Computed values

With DFT-r2SCAN, we obtain for orthorhombic Co2Fe2O3N [Cmm2] an elastic shear modulus of 36 GPa and a Young's modulus E of 99 GPa.
With DFT-r2SCAN, we obtain for a tetragonal VNi12CuZn2(101) slab [I4/mmm] a surface energy σ of 2.40 J/m^2.
With DFT-r2SCAN, we obtain for rhombohedral LiIrO2 [R-3m] a net magnetic moment μ of 0.00 μB per atom.
With DFT-HSE06, we obtain for rhombohedral GaSbO3 [R-3] a calculated energy gap of 4.26 eV.
Calculations on cubic HfAuIn [F-43m] with DFT-r2SCAN yield a net magnetic moment μ of 0.00 μB per atom.
Calculations on trigonal Li2PaCl6 [P-31c] with r2SCAN+rVV10 yield a density of 3.57 g/cm^3, an energy relative to the most stable decomposition products of 18 meV per atom and an energy of cohesion of 4.20 eV/atom.
With r2SCAN+U+rVV10, we obtain for Ni(HNO3)(NO3)2 [Cc] an elastic shear modulus of 8 GPa and a Young's modulus E of 20 GPa.
Calculations on a neutral vacancy on the N sublattice (V_N) in rhombohedral UZrN2 [R-3m] with DFT-PBEsol yield a M_tot(with vacancy) − M_tot(pristine) of 0.76 μB.